Simulation summary

fluorinated monoclinic HfO₂(001) (7.6 bridging F per nm²) after a further 0.9 replacements per nm² of O by 2 F, recoil ejection of HfF from the surface, collective outward-normal kick to HfF including bridging ligands, 5 Hf-O, 1 Hf-F and 1 F-Hf surface bonds, Hf 2.23 Å below the highest atom, 1.06 nm² cell, 0 K; RPBE on r2SCAN geometries (remark: not checked against measurements); frozen-geometry removal energy E_rem of neutral HfF 18.85 eV